DFT results

tetragonal Cu5Zn4 (I4/mmm, No. 139) by DFT (r2SCAN) → occupation n_3d per Cu atom 9.8, occupied Cu 3d band center relative to the Fermi level -3.30 eV, occupation n_3d per Zn atom 10, occupied Zn 3d band center relative to the Fermi level -7.86 eV
Sc3Zr3PdTe2 (P-62m) by DFT (r2SCAN) → PDOS(EF) of scandium 3d orbitals per eV per atom of Sc 1.25, PDOS(EF) of zirconium 4d orbitals per eV per atom of Zr 1.09, PDOS(EF) of palladium 4d orbitals per eV per atom of Pd 0.20, PDOS(EF) of tellurium 5s orbitals per eV per atom of Te 0.010, PDOS(EF) of tellurium 5p orbitals per eV per atom of Te 0.054